magnesium tin nitride (MgSnN₂) [P3m1, No. 156] by DFT (PBE) → volume 14.5 Å³/atom
pyrite-type osmium diselenide(001) surface, d_slab = 5.9 Å by PW91 → ionization energy 4.76 eV
Cs4HfZrI8Br4 [C2/m] by DFT (PBE) (remark: doubtful) → hole mass (harmonic mean over directions) 0.771 m_e
ruthenium mercury carbide (Ru₃HgC) [R3̄m, No. 166] by AM05 → net magnetic moment 0.00 μB/atom
Ti₂NbCN₂ [P3̄m1, No. 164] by DFT (PBE) → lattice constant a 3.055 Å, lattice constant c 7.562 Å
t-zirconium dioxide by HSE06@PBE → theoretical smallest direct gap 6.144 eV; vs experiment: ZrO2 (tetragonal, P42/nmc): smallest direct gap = 5.87 eV (film, nanostructure, 5 nm layers in Al2O3 nanolaminate, Al2O3 absorption subtracted, optical transmission and reflection)
cobalt ruthenium silicide (CoRuSi₄) [P4/mmm, No. 123] by DFT (PBE) → density of states within about 0.4 eV of the Fermi level 0.429 states/eV per atom
PbCdTe2 [R-3m], (11-20) surface, 4.5 Å film by RPBE → theoretical smallest direct gap 1.609 eV
yttrium iron nickel silicide (YFeNiSi₂) [I4̄m2, No. 119] by PET-OMat-S (machine-learned potential) → formation energy -0.77 eV/atom
titanium niobium nitride (Ti₂NbN₃) [I4/mmm, No. 139], (001) face, d_slab = 19.2 Å by DFT (PBEsol) → theoretical band gap 0.00 eV
W-Cu-Al compound WCuAl₄ [Cmme, No. 67] by r2SCAN+SOC → density of states within about 0.4 eV of the Fermi level 0.398 states/eV per atom
nitratine (sodium nitrate) [R3̄c, No. 167], neutral vacancy on the sodium sublattice (V_Na), supercell of 40 atoms by DFT-LDA → net spin moment of the cell 1 μB, largest spin moment on one atom 0.055 μB